Within r2SCAN, a neutral Ge-on-Si antisite defect (3-fold site) in monoclinic HfGeSiN4 in Cm (28-atom cell) is found to have a calculated widest DOS gap near the Fermi level E_F of 1.732 eV and a calculated electronic gap between occupied and empty levels of 1.732 eV. A Sb-on-P substitution in trigonal U2PN2 in P-3m1 (1 in 6) was studied in BEEF-vdW (remark: doubtful: it includes the strain energy of another functional's geometry), where its substitution energy equals 1.66 eV. Within PBEsol, a Li-on-Cu substitution in orthorhombic Sr2CuF6 in Cmce (1 in 4) (remark: doubtful) is found to have a net μ_spin per cell of 2 Bohr magnetons. The (010) surface of Sr2AlGeP in P21/m (12.7 Å film) was studied in PBEsol, where its surface energy σ equals 0.85 J m⁻². Within PBEsol, Bi substituting for Te in CdHg2SeTe2 in I-4m2 (1 in 10) (remark: doubtful) is found to have a net μ_spin per cell of 0.455 Bohr magnetons and a maximum atom-resolved spin moment of 0.072 Bohr magnetons. Within HSE06, the (11-20) facet of rhombohedral B4PAs2Sb in R3m (5.1 Å film) is found to have a calculated E_gap of 0.00 eV. Within r2SCAN, Ti2Cu3Al in P63/mmc is found to have a N(E) within ~0.4 eV of E_F of 0.631 states/eV per atom, an electron spin polarization in an energy window around E_F of 11.78 % and a maximum atom-resolved spin moment of 1.199 Bohr magnetons. orthorhombic ordered W0.75Mo0.25S1.5Se0.5 in Imm2 was studied in HISS+SOC, where its calculated widest DOS gap near the Fermi level E_F equals 1.149 eV and its calculated electronic gap between occupied and empty levels equals 1.149 eV. Within sX-LDA, a neutral As vacancy defect (site 2 of 3) in rhombohedral GaAl6As7 in R3 (56-atom cell) is found to have a calculated widest DOS gap near the Fermi level E_F of 1.044 eV, a net μ_spin per cell of 1 Bohr magnetons and a maximum atom-resolved spin moment of 0.242 Bohr magnetons. Within PBEsol+DMFT, cubic MgNiH3 in Pm-3m is found to have a maximum PM-phase persistent d-shell moment of 0.033 Bohr magnetons, a max. instantaneous d moment of 0.891 Bohr magnetons and a quasi-particle mass in units of the bare band mass of 1.103. The (010) surface of TiPd in P21/m (9.0 Å film) was studied in PET-OMat-S (machine-learned potential) (remark: doubtful), where its surface energy σ equals 1.59 J m⁻². The (1 1 0) facet of tetragonal TiRu2Al in P4/mmm (6.4 Å film) was studied in PBEsol, where its N(E) within ~0.2 eV of E_F equals 0.874 states/eV per atom.